CdCu3S4 in P3m1, neutral S vacancy (site 4 of 4), 32-atom cell, from the pure elements by GGA-PBEsol => formation enthalpy 0.93 eV
TaC (tantalum carbide) in I4/mmm, neutral nitrogen interstitial defect, (001)-oriented, in-plane biaxial strain of -2%, supercell size 32 atoms by GGA-PBE => maximum displacement of a host atom from its unrelaxed position 0.275 angstrom
ordered CdS0.5Se0.5(100) in Pmn21, 8.3 Å thick film by GGA-PBE (remark: doubtful: it includes the strain energy of another functional's geometry) => surface energy per unit area 0.25 J m-2
beta-GaSe in P63/mmc, sheet, 2 layers by LDA => electron affinity χ 4.10 eV; vs observed: GaSe (phase not stated): electron affinity 3.35 eV
CdHgZnTe3(100) in Imm2, 4.5 Å thick film by RPBE => electron affinity χ 2.99 eV
SrRuO3 (SRO) in I4/mcm by GGA-PBE (remark: doubtful: it includes the strain energy of another functional's geometry) => ΔE_f -1.78 eV atom⁻¹
YVO4 (yttrium orthovanadate) in I41/amd, neutral vanadium vacancy, 36-atom simulation cell, with respect to the elemental phases by LAK (remark: doubtful: it includes the strain energy of another functional's geometry) => formation enthalpy 13.41 eV
ordered In0.2Ga0.8Sb(11-20) in R3m, 4.4 Å thick film by RPBE => VBM depth below vacuum 4.59 eV
CsCl-type CsI in Pm-3m, (110) surface, 9.9 Å film by GGA-PBE => electron affinity χ 1.63 eV; vs observed: CsI (Pm-3m): electron affinity 0.1 eV
InAl2PAs2 in Cm, (010) surface, 6.1 Å film by PBE+D4 => VBM depth below vacuum 5.22 eV
rutile-type silica(101), 9.0 Å thick film by non-SCC DFTB (tight binding) => surface energy per unit area 1.93 J m-2; vs observed: SiO2 (amorphous): mean surface energy 0.26 J/m² (siloxane (Si-O-Si) surface)
ordered SnS0.75Se1.25 in Pm, arsenic dopant on a sulfur site (site 1 of 3), 1-in-6 replacement by r2SCAN+D3(BJ) => a-axis length 5.900 angstrom, lattice parameter b 3.815 angstrom, unit-cell edge length c 13.14 angstrom, average distance from the dopant site to its 3 nearest neighbors 2.706 angstrom, per-atom volume change ΔV/V_0 -2.047 %
LaYRu6B4 in P6/mmm by GGA-PBEsol (remark: doubtful: it includes the strain energy of another functional's geometry) => enthalpy of mixing ΔH_mix from the P6/mmm end members LaRu3B2 and YRu3B2 8.717 meV/atom
VWSi4(100) in C2/m, 7.9 Å thick film by GGA-PBE => work function φ 4.29 eV
W3MoSe8 in Pmm2, neutral W-on-Se antisite (site 2 of 4), 24-atom cell by rev-vdW-DF2 => average outward displacement of the defect's nearest neighbors -0.154 angstrom, maximum displacement of a host atom from its unrelaxed position 0.160 angstrom
Mg3Ag4In in R-3m, lithium dopant on a silver site (14-fold site), 1-in-16 replacement by GGA-PBE => electronic DOS in a window of about ±0.4 eV centered on the Fermi energy 0.256 states/eV per atom